DFT results

## Ga2TlCs3O6 (#12)
DFT-PBEsol results
arithmetic mean of the Voigt and Reuss shear moduli: 34.57 GPa
modulus of elasticity (Hill average): 92.82 GPa
highest Gamma-point phonon wavenumber of the calculated cell: 476.3 1/cm
excess enthalpy over a mechanical mixture of R-3m CsTlO2 and R-3m CsGaO2: 12.61 meV/atom
Poisson's ratio (Voigt–Reuss–Hill average): 0.343
polycrystalline longitudinal elastic wave velocity vl: 4.406 km s⁻¹